Simulation summary

formula & method & remark & result \\
\hline
amorphous Al59Si41 oxide & r²SCAN+rVV10 & a learned potential made the glass & specific heat capacity in the harmonic approximation at 500 K 0.995 J/(g K); specific heat capacity in the harmonic approximation at 600 K 1.06 J/(g K) \\
amorphous Cu56Ca32B12 & r2SCAN & a learned potential made the glass & specific heat capacity in the harmonic approximation at 100 K 0.318 J/(g K); specific heat capacity in the harmonic approximation at 150 K 0.390 J/(g K); specific heat capacity in the harmonic approximation at 200 K 0.427 J/(g K); specific heat capacity in the harmonic approximation at 250 K 0.448 J/(g K); specific heat capacity in the harmonic approximation at 300 K 0.461 J/(g K); specific heat capacity in the harmonic approximation at 400 K 0.476 J/(g K) \\